First-principles data

Within hybrid DFT (HSE06), a neutral Zn vacancy in Cu3Zn [C2/m] (32-atom cell) is found to have a mean density of states in a window of roughly ±0.4 eV centred on EF of 0.210 states/eV per atom.
Neutral Pd(Bi) (11-fold site) in Pd-Bi compound Pd₅Bi₂ [P-1] (supercell of 28 atoms) was studied in N12, where its mean density of states in a window of roughly ±0.4 eV centred on EF equals 0.565 states/eV per atom.
calcium palladium arsenide (Ca₂Pd₆As₃) [P31m] was studied in hybrid DFT (HSE06), where its mean density of states in a window of roughly ±0.4 eV centred on EF equals 0.218 states/eV per atom.
Al(In) in Mg-Nb-Rh-In compound Mg₂NbRh₄In [P4/mmm] (1 out of 4) was studied in r²SCAN+SOC, where its mean density of states in a window of roughly ±0.4 eV centred on EF equals 0.303 states/eV per atom.
the Sr-Ca-Au compound Sr₂CaAu₂ [P4/mbm] was studied in MS-B86bl, where its mean density of states in a window of roughly ±0.4 eV centred on EF equals 0.577 states/eV per atom.
Within r²SCAN+SOC, Sc8ZnPt15 [C2] is found to have a mean density of states in a window of roughly ±0.4 eV centred on EF of 0.259 states/eV per atom.
Neutral La(Au) in La-Rh-Au compound La₂Rh₂Au [P4/mbm] (supercell of 30 atoms) was studied in DFT (r2SCAN), where its mean density of states in a window of roughly ±0.4 eV centred on EF equals 0.577 states/eV per atom.
A neutral In vacancy in CuInCrS4 [Imma] (28-atom cell) was studied in hybrid DFT (HSE06), where its mean density of states in a window of roughly ±0.4 eV centred on EF equals 0.252 states/eV per atom, its spin polarization near the Fermi level equals 61.63 %, its total magnetic moment per cell equals 5.001 Bohr magnetons and its largest atomic spin magnetic moment equals 2.721 Bohr magnetons.